Computed values

Q: What does binary-encounter-Bethe (BEB) theory on Hartree-Fock orbitals with an ωB97M-V threshold give for gaseous MoCl2(NH2) (name: amidodichloromolybdenum) (remark: not checked against measurements; Hartree-Fock's electronic state may differ from DFT's)?
A: The electron-impact total ionization cross section (TICS) at 70 eV is 13.1 Å², the electron-impact total ionization cross section (TICS) at 100 eV is 12.7 Å², the electron-impact total ionization cross section (TICS) at 200 eV is 10.1 Å², the electron-impact total ionization cross section (TICS) at 500 eV is 5.93 Å² and the electron-impact total ionization cross section (TICS) at 1000 eV is 3.59 Å².

Task: estimate the binary-encounter-Bethe (BEB) theory on Hartree-Fock orbitals with an ωB97M-V threshold result for gaseous AlCl(NCO) (name: chloro(isocyanato)aluminium) (remark: not checked against measurements).
Answer: electron-impact total ionization cross section (TICS) at 70 eV 9.70 Å², electron-impact total ionization cross section (TICS) at 100 eV 9.50 Å², electron-impact total ionization cross section (TICS) at 200 eV 7.60 Å², electron-impact total ionization cross section (TICS) at 500 eV 4.50 Å² and electron-impact total ionization cross section (TICS) at 1000 eV 2.74 Å²

Q: What does binary-encounter-Bethe (BEB) theory on Hartree-Fock orbitals with an ωB97M-V threshold give for gaseous SiCl2(NMe2)2 (name: dichlorobis(dimethylamino)silane) (remark: not checked against measurements)?
A: The electron-impact total ionization cross section (TICS) at 70 eV is 23.9 Å², the electron-impact total ionization cross section (TICS) at 100 eV is 23.2 Å², the electron-impact total ionization cross section (TICS) at 200 eV is 18.4 Å², the electron-impact total ionization cross section (TICS) at 500 eV is 10.7 Å² and the electron-impact total ionization cross section (TICS) at 1000 eV is 6.47 Å².

Q: What does binary-encounter-Bethe (BEB) theory on Hartree-Fock orbitals with an ωB97M-V threshold give for gaseous SiCl4(PMe3) (name: tetrachloro(trimethylphosphine)silicon) (remark: not checked against measurements)?
A: The electron-impact total ionization cross section (TICS) at 70 eV is 26.5 Å², the electron-impact total ionization cross section (TICS) at 100 eV is 25.5 Å², the electron-impact total ionization cross section (TICS) at 200 eV is 19.7 Å², the electron-impact total ionization cross section (TICS) at 500 eV is 11.3 Å² and the electron-impact total ionization cross section (TICS) at 1000 eV is 6.80 Å².

Q: What does binary-encounter-Bethe (BEB) theory on Hartree-Fock orbitals with an ωB97M-V threshold give for gaseous SnF2I (name: difluoroiodotin) (remark: not checked against measurements)?
A: The electron-impact total ionization cross section (TICS) at 70 eV is 9.46 Å², the electron-impact total ionization cross section (TICS) at 100 eV is 9.20 Å², the electron-impact total ionization cross section (TICS) at 200 eV is 7.37 Å², the electron-impact total ionization cross section (TICS) at 500 eV is 4.41 Å² and the electron-impact total ionization cross section (TICS) at 1000 eV is 2.70 Å².

Task: estimate the binary-encounter-Bethe (BEB) theory on Hartree-Fock orbitals with an ωB97M-V threshold result for gaseous IrHCl (name: chlorohydridoiridium) (remark: not checked against measurements; Hartree-Fock's electronic state may differ from DFT's).
Answer: electron-impact total ionization cross section (TICS) at 70 eV 9.84 Å², electron-impact total ionization cross section (TICS) at 100 eV 9.51 Å², electron-impact total ionization cross section (TICS) at 200 eV 7.53 Å², electron-impact total ionization cross section (TICS) at 500 eV 4.43 Å² and electron-impact total ionization cross section (TICS) at 1000 eV 2.68 Å²

Q: What does binary-encounter-Bethe (BEB) theory on Hartree-Fock orbitals with an ωB97M-V threshold give for gaseous Fe(OAc)2 (name: bis(acetato)iron) (remark: not checked against measurements; Hartree-Fock's electronic state may differ from DFT's)?
A: The electron-impact total ionization cross section (TICS) at 70 eV is 15.4 Å², the electron-impact total ionization cross section (TICS) at 100 eV is 15.9 Å², the electron-impact total ionization cross section (TICS) at 200 eV is 13.9 Å², the electron-impact total ionization cross section (TICS) at 500 eV is 8.85 Å² and the electron-impact total ionization cross section (TICS) at 1000 eV is 5.56 Å².

Q: What does binary-encounter-Bethe (BEB) theory on Hartree-Fock orbitals with an ωB97M-V threshold give for gaseous C2H5I (name: iodoethane) (remark: not checked against measurements)?
A: The electron-impact total ionization cross section (TICS) at 70 eV is 11.1 Å², the electron-impact total ionization cross section (TICS) at 100 eV is 10.4 Å², the electron-impact total ionization cross section (TICS) at 200 eV is 7.78 Å², the electron-impact total ionization cross section (TICS) at 500 eV is 4.38 Å² and the electron-impact total ionization cross section (TICS) at 1000 eV is 2.61 Å².

Q: What does binary-encounter-Bethe (BEB) theory on Hartree-Fock orbitals with an ωB97M-V threshold give for gaseous SnCl2(NMe3) (name: dichloro(trimethylamine)tin) (remark: not checked against measurements)?
A: The electron-impact total ionization cross section (TICS) at 70 eV is 20.2 Å², the electron-impact total ionization cross section (TICS) at 100 eV is 19.4 Å², the electron-impact total ionization cross section (TICS) at 200 eV is 15.1 Å², the electron-impact total ionization cross section (TICS) at 500 eV is 8.67 Å² and the electron-impact total ionization cross section (TICS) at 1000 eV is 5.21 Å².

Task: estimate the binary-encounter-Bethe (BEB) theory on Hartree-Fock orbitals with an ωB97M-V threshold result for gaseous [LiBr]2 (name: lithium bromide dimer) (remark: not checked against measurements).
Answer: electron-impact total ionization cross section (TICS) at 70 eV 11.7 Å², electron-impact total ionization cross section (TICS) at 100 eV 10.7 Å², electron-impact total ionization cross section (TICS) at 200 eV 7.81 Å², electron-impact total ionization cross section (TICS) at 500 eV 4.31 Å² and electron-impact total ionization cross section (TICS) at 1000 eV 2.55 Å²

Task: estimate the binary-encounter-Bethe (BEB) theory on Hartree-Fock orbitals with an ωB97M-V threshold result for gaseous Pt(CO)2(PF3) (name: dicarbonyl(trifluorophosphine)platinum) (remark: not checked against measurements; Hartree-Fock's electronic state may differ from DFT's).
Answer: electron-impact total ionization cross section (TICS) at 70 eV 14.7 Å², electron-impact total ionization cross section (TICS) at 100 eV 15.3 Å², electron-impact total ionization cross section (TICS) at 200 eV 13.4 Å², electron-impact total ionization cross section (TICS) at 500 eV 8.54 Å² and electron-impact total ionization cross section (TICS) at 1000 eV 5.36 Å²

Q: What does binary-encounter-Bethe (BEB) theory on Hartree-Fock orbitals with an ωB97M-V threshold give for gaseous Mo(SiMe3)F5 (name: pentafluoro(trimethylsilyl)molybdenum) (remark: not checked against measurements; Hartree-Fock's electronic state may differ from DFT's)?
A: The electron-impact total ionization cross section (TICS) at 70 eV is 17.9 Å², the electron-impact total ionization cross section (TICS) at 100 eV is 18.5 Å², the electron-impact total ionization cross section (TICS) at 200 eV is 16.1 Å², the electron-impact total ionization cross section (TICS) at 500 eV is 10.1 Å² and the electron-impact total ionization cross section (TICS) at 1000 eV is 6.34 Å².

Task: estimate the binary-encounter-Bethe (BEB) theory on Hartree-Fock orbitals with an ωB97M-V threshold result for gaseous TiCl2(NH2)2 (name: diamidodichlorotitanium) (remark: not checked against measurements; Hartree-Fock's electronic state may differ from DFT's).
Answer: electron-impact total ionization cross section (TICS) at 70 eV 14.2 Å², electron-impact total ionization cross section (TICS) at 100 eV 13.9 Å², electron-impact total ionization cross section (TICS) at 200 eV 11.1 Å², electron-impact total ionization cross section (TICS) at 500 eV 6.56 Å² and electron-impact total ionization cross section (TICS) at 1000 eV 3.99 Å²

Q: What does binary-encounter-Bethe (BEB) theory on Hartree-Fock orbitals with an ωB97M-V threshold give for gaseous Ti(O)H (name: hydridooxotitanium) (remark: not checked against measurements; its ionization threshold is unsure; Hartree-Fock's electronic state may differ from DFT's)?
A: The electron-impact total ionization cross section (TICS) at 70 eV is 6.62 Å², the electron-impact total ionization cross section (TICS) at 100 eV is 6.40 Å², the electron-impact total ionization cross section (TICS) at 200 eV is 5.15 Å², the electron-impact total ionization cross section (TICS) at 500 eV is 3.10 Å² and the electron-impact total ionization cross section (TICS) at 1000 eV is 1.90 Å².

Q: What does binary-encounter-Bethe (BEB) theory on Hartree-Fock orbitals with an ωB97M-V threshold give for gaseous Co(SiH3)(CO)4 (name: tetracarbonyl(silyl)cobalt) (remark: not checked against measurements; its ionization threshold is unsure; Hartree-Fock's electronic state may differ from DFT's)?
A: The electron-impact total ionization cross section (TICS) at 70 eV is 15.7 Å², the electron-impact total ionization cross section (TICS) at 100 eV is 16.2 Å², the electron-impact total ionization cross section (TICS) at 200 eV is 14.1 Å², the electron-impact total ionization cross section (TICS) at 500 eV is 9.04 Å² and the electron-impact total ionization cross section (TICS) at 1000 eV is 5.69 Å².

Q: What does binary-encounter-Bethe (BEB) theory on Hartree-Fock orbitals with an ωB97M-V threshold give for gaseous YBr2(NH2) (name: amidodibromoyttrium) (remark: not checked against measurements; Hartree-Fock's electronic state may differ from DFT's)?
A: The electron-impact total ionization cross section (TICS) at 70 eV is 14.7 Å², the electron-impact total ionization cross section (TICS) at 100 eV is 13.9 Å², the electron-impact total ionization cross section (TICS) at 200 eV is 10.6 Å², the electron-impact total ionization cross section (TICS) at 500 eV is 6.07 Å² and the electron-impact total ionization cross section (TICS) at 1000 eV is 3.63 Å².

Task: estimate the binary-encounter-Bethe (BEB) theory on Hartree-Fock orbitals with an ωB97M-V threshold result for gaseous SnEtCl (name: chloro(ethyl)tin) (remark: not checked against measurements).
Answer: electron-impact total ionization cross section (TICS) at 70 eV 13.1 Å², electron-impact total ionization cross section (TICS) at 100 eV 12.3 Å², electron-impact total ionization cross section (TICS) at 200 eV 9.33 Å², electron-impact total ionization cross section (TICS) at 500 eV 5.27 Å² and electron-impact total ionization cross section (TICS) at 1000 eV 3.15 Å²

Task: estimate the binary-encounter-Bethe (BEB) theory on Hartree-Fock orbitals with an ωB97M-V threshold result for gaseous PtO (name: platinum monoxide) (remark: not checked against measurements; Hartree-Fock's electronic state may differ from DFT's).
Answer: electron-impact total ionization cross section (TICS) at 70 eV 7.33 Å², electron-impact total ionization cross section (TICS) at 100 eV 7.29 Å², electron-impact total ionization cross section (TICS) at 200 eV 6.07 Å², electron-impact total ionization cross section (TICS) at 500 eV 3.73 Å² and electron-impact total ionization cross section (TICS) at 1000 eV 2.31 Å²

Q: What does binary-encounter-Bethe (BEB) theory on Hartree-Fock orbitals with an ωB97M-V threshold give for gaseous CH2=C=O (name: ketene) (remark: not checked against measurements)?
A: The electron-impact total ionization cross section (TICS) at 70 eV is 5.14 Å², the electron-impact total ionization cross section (TICS) at 100 eV is 5.17 Å², the electron-impact total ionization cross section (TICS) at 200 eV is 4.29 Å², the electron-impact total ionization cross section (TICS) at 500 eV is 2.61 Å² and the electron-impact total ionization cross section (TICS) at 1000 eV is 1.61 Å².

Task: estimate the binary-encounter-Bethe (BEB) theory on Hartree-Fock orbitals with an ωB97M-V threshold result for gaseous CoCl2(AsH3) (name: (arsine)dichlorocobalt) (remark: not checked against measurements; Hartree-Fock's electronic state may differ from DFT's).
Answer: electron-impact total ionization cross section (TICS) at 70 eV 13.8 Å², electron-impact total ionization cross section (TICS) at 100 eV 13.3 Å², electron-impact total ionization cross section (TICS) at 200 eV 10.5 Å², electron-impact total ionization cross section (TICS) at 500 eV 6.25 Å² and electron-impact total ionization cross section (TICS) at 1000 eV 3.83 Å²

Task: estimate the binary-encounter-Bethe (BEB) theory on Hartree-Fock orbitals with an ωB97M-V threshold result for gaseous MoEtCl4 (name: tetrachloro(ethyl)molybdenum) (remark: not checked against measurements; Hartree-Fock's electronic state may differ from DFT's).
Answer: electron-impact total ionization cross section (TICS) at 70 eV 21.4 Å², electron-impact total ionization cross section (TICS) at 100 eV 20.8 Å², electron-impact total ionization cross section (TICS) at 200 eV 16.4 Å², electron-impact total ionization cross section (TICS) at 500 eV 9.53 Å² and electron-impact total ionization cross section (TICS) at 1000 eV 5.76 Å²

Q: What does binary-encounter-Bethe (BEB) theory on Hartree-Fock orbitals with an ωB97M-V threshold give for gaseous HfCp2F2 (name: bis(cyclopentadienyl)difluorohafnium) (remark: not checked against measurements; Hartree-Fock's electronic state may differ from DFT's)?
A: The electron-impact total ionization cross section (TICS) at 70 eV is 25.2 Å², the electron-impact total ionization cross section (TICS) at 100 eV is 25.1 Å², the electron-impact total ionization cross section (TICS) at 200 eV is 20.6 Å², the electron-impact total ionization cross section (TICS) at 500 eV is 12.4 Å² and the electron-impact total ionization cross section (TICS) at 1000 eV is 7.63 Å².

Task: estimate the binary-encounter-Bethe (BEB) theory on Hartree-Fock orbitals with an ωB97M-V threshold result for gaseous ZnCpCl (name: chloro(cyclopentadienyl)zinc) (remark: not checked against measurements).
Answer: electron-impact total ionization cross section (TICS) at 70 eV 15.8 Å², electron-impact total ionization cross section (TICS) at 100 eV 15.5 Å², electron-impact total ionization cross section (TICS) at 200 eV 12.6 Å², electron-impact total ionization cross section (TICS) at 500 eV 7.67 Å² and electron-impact total ionization cross section (TICS) at 1000 eV 4.77 Å²

Task: estimate the binary-encounter-Bethe (BEB) theory on Hartree-Fock orbitals with an ωB97M-V threshold result for gaseous CH3CO (name: acetyl radical) (remark: not checked against measurements).
Answer: electron-impact total ionization cross section (TICS) at 70 eV 5.59 Å², electron-impact total ionization cross section (TICS) at 100 eV 5.64 Å², electron-impact total ionization cross section (TICS) at 200 eV 4.69 Å², electron-impact total ionization cross section (TICS) at 500 eV 2.86 Å² and electron-impact total ionization cross section (TICS) at 1000 eV 1.76 Å²